DFT results

InGaZnO4 in the amorphous state, In atom (neighbours O at 2.06, 2.10, 2.10, 2.18 and 2.21 Å; nearest metal In at 3.17 Å; 4.57 Å from the defect) at an O vacancy (charge +1; the missing O was bonded to 2 In and 1 Ga; nearest metals In at 1.9 Å, In at 2.0 Å, Ga at 2.6 Å, Ga at 2.7 Å and In at 3.5 Å) / HSE06 on r2SCAN geometries (remark: a learned potential made the glass) / s-orbital spin population in the atom's PAW sphere 0.001 electrons / p-electron spin moment of the atom within its PAW sphere 0.000 electrons / d contribution to the atomic spin moment inside the PAW sphere 0.000 electrons
clean a-Al2O3, reaction Al* + 3 CH3OH(g) → Al vacancy holding 3 H + Al(OCH3)3(g) at a top Al atom (originally bonded to 3 O), cell area 1.11 nm² / RPBE//r2SCAN+rVV10 (remark: r2SCAN+rVV10 missed its lab check on which materials etch; one patch of a glass that a learned potential made) / overall reaction energy per removed atom -0.75 eV
solid In(Me)3, molecular crystal, space group P42/n, 8 formula units per primitive cell / r2SCAN-D4//rev-vdW-DF2 (remark: the same calculation in rev-vdW-DF2 missed its lab check on differences between like compounds; the crystal has an imaginary mode) / E_sub (no ZPE or thermal corrections) 73.8 kJ/mol / ΔH_subl at T = 298 K 65.8 kJ/mol / change in D4 dispersion energy on sublimation (static, gas minus crystal) 27.3 kJ/mol
the gas-phase dissociative ionization e⁻ + SbEtCl2 → SbCl2⁺ + C2H5 + 2 e⁻ / r2SCAN-D4//ωB97X-D3(BJ) (remark: not checked against measurements) / minimum energy thermochemically required for the reaction at 0 K 10.50 eV